Calculated properties

Calculations on a 5-layer stack of BN in Ab Bc Ab Ba Ac stacking (sites lettered from the bottom, anions in capitals) with rev-vdW-DF2 (remark: not checked against measurements) yield an a (fixed at the monolayer value) of 2.509 Å, an interlayer binding energy per interface of 21.29 meV/Å^2, a dipole potential step (upper vacuum relative to lower vacuum) of 133.8 mV and an out-of-plane 2D polarisation (positive upwards) of 1.185 pC/m.